Calculated properties

SnTiSi2O8 (space group I-4m2)
functional: DFT (PBEsol)
formation enthalpy: -2.56 eV/atom

LiAsO2 (space group R-3m, no. 166)
functional: DFT (PBE)
V/N: 10.9 Å^3/atom

BaIn2 (space group P4/nmm, no. 129), ε_[110] = -1.5%, uniaxial
functional: PBE+D3
remark: doubtful: the k-mesh, or the interpolation on it, may be too coarse
uniaxial normal stress (compression negative): -0.287 GPa

NbW2MoSi8 (space group P2/m, no. 10)
functional: r2SCAN meta-GGA
N(E) within ~0.4 eV of EF: 0.222 states/eV per atom